Calculations on a cobalt-for-nickel substitution (CoNi) (6-fold site) in hexagonal LaFeNi4 in P-6m2, hexagonal (Co doping level: 12.5%) with MS2 yield a near-Fermi-level density of states (DOS, window half-width ≈ 0.4 eV) of 0.819 states/eV per atom, a spin polarization near the Fermi level of -55.44 %, a total magnetic moment per cell of 9.398 Bohr magnetons and a maximum site-projected spin moment of 2.769 Bohr magnetons.

With r²SCAN, we obtain for a neutral zirconium-on-titanium antisite defect (ZrTi) in rhombohedral ZrTiN2 in R-3m, rhombohedral (simulation box of 28 atoms) a near-Fermi-level density of states (DOS, window half-width ≈ 0.4 eV) of 0.382 states/eV per atom.

With rev-vdW-DF2, we obtain for a bismuth-for-germanium substitution (BiGe) (9-fold site) in tetragonal Nb5Ge3 (Bi doping level: 16.7%) a near-Fermi-level density of states (DOS, window half-width ≈ 0.4 eV) of 0.525 states/eV per atom.

Calculations on Pt7PdGeSi7 in Pm with r²SCAN yield a near-Fermi-level density of states (DOS, window half-width ≈ 0.4 eV) of 0.237 states/eV per atom.